| Crystal | System | Method | Remark | W 4f7/2 XPS peak position on a Fermi-referenced binding-energy scale calibrated with one measured line [eV] | W 4f7/2 chemical shift referenced to the substrate's own W 4f7/2 line [eV] |
|---|---|---|---|---|---|
| bare W(110) slab | surface W atom (bonded to 10 W, and to Br of the adsorbate; level with the adsorbate-free surface's top heavy atom; one of 6 alike) beside intact adsorbed HfBr4, areal coverage of 0.88 per square nanometer | PBEsol ΔSCF on r2SCAN+rVV10 geometries | its lab check passed, but had no case like this; at best metastable, as a reacted form is lower | 31.27 | -0.12 |